First-principles data

FeNbGe$_{2}$ (100) surface (space group P4/nmm, No. 129), 5.4 Å thick by GGA-PBEsol -> mean distance to the nearest neighbour 2.505 Å, distance between the film's outermost nuclei 3.796 Å, shortest distance between two atoms 2.401 Å
V$_{3}$Al (110) surface (space group P4/mmm, No. 123), 6.5 Å thick by GGA-PBEsol -> density of states within about 0.2 eV of the Fermi level 1.171 states/eV per atom
AuCu3-type TbTl$_{3}$ by PET-OMat-S (machine-learned potential) (remark: not the ground state) -> formation energy -0.27 eV/atom [expt.: formation enthalpy -34.08 kcal/mol, or -0.3695 eV/atom (AuCu3 type, 298 K, DTA)]
YNbN2 (space group Pnma), (100) surface, 5.6 Å film by r²SCAN -> surface energy 2.46 J/m2
Fe$_{4}$Co$_{4}$Ni$_{5}$ (space group I4/m, No. 87) by MEAM (force field) -> lowest optical phonon at the zone centre (negative if imaginary) 125.7 cm⁻¹
RuCo$_{2}$Ni$_{2}$ (001) surface (space group C2/m, No. 12), 10.6 Å thick by HSE -> magnetic moment 1.45 μB/atom
Ti$_{2}$Ir$_{9}$Ni (space group P4/mmm, No. 123), neutral Ni monovacancy, supercell size: 48 atoms, reference: pure elements by GGA-PBEsol -> formation energy 1.94 eV
CdZn$_{7}$S$_{6}$Se$_{2}$ (space group P1, No. 1), P dopant on a Se site (next to 4 Zn), 1 of 4 replaced by GGA-PBEsol -> substitution energy 1.89 eV
Y5Ru2Ga (space group Fmmm), Cd substituting for Ga, 1 in 4 by r²SCAN -> density of states within about 0.4 eV of the Fermi level 0.702 states/eV per atom
SnGeTe2, Sb substituting for Te (5-fold site) in a sheet, 1 in 18 by HSE (remark: doubtful) -> work function 4.44 eV
Ca2AgZn2P3 (space group P63/mmc), neutral P-on-Ag antisite, 48-atom cell, from the pure elements by r²SCAN -> formation energy 1.12 eV
HgIn$_{2}$PbI$_{4}$ (space group C2/m, No. 12) by r²SCAN -> electron effective mass 0.33 m_e
Mg$_{2}$CdZnO$_{4}$ (11$\bar{2}$0) surface (space group P3m1, No. 156), 6.7 Å thick by LDA (remark: doubtful: it includes the strain energy of another functional's geometry) -> surface energy 1.25 J/m2
Zr$_{2}$S$_{3}$ (space group C2/m, No. 12), neutral S monovacancy (site 2 of 2), 30-atom cell, S-rich growth conditions by r²SCAN -> formation energy 3.90 eV
TaNbW$_{2}$ (110) surface (space group P4/mmm, No. 123), 4.5 Å thick by r²SCAN -> work function 4.62 eV
Mg$_{2}$YAg, (110) film, ~7 Å thick, outermost Mg replaced by Cd by HSE -> calculated band gap 0.00 eV